HSE06 hybrid DFT predicts that the Ar interstitial ($\mathrm{Ar_{i}}$) in monoclinic ZrO$_2$ (P2$_1$/c) has a distance from the Ar atom to its nearest neighbour, O (charge +2) of 2.49 Å, a distance from the Ar atom to its nearest neighbour, O (charge 0) of 2.36 Å and a distance from the Ar atom to its nearest neighbour, O (charge -1) of 2.40 Å.
DD-RSH-CAM gives interstitial Ar in HfO2 (P42/nmc) (remark: this charge state isn't settled) a distance from the Ar atom to its nearest neighbour, O (charge +2) of 2.36 Å, a distance from the Ar atom to its nearest neighbour, O (charge 0) of 2.42 Å and a distance from the Ar atom to its nearest neighbour, O (charge -1) of 2.43 Å.
r2SCAN meta-GGA predicts that the Ar interstitial ($\mathrm{Ar_{i}}$) in A-La$_2$O$_3$ (remark: the guest may have taken a host atom's site) has a distance from the Ar atom to its nearest neighbour, O (charge +2) of 2.55 Å.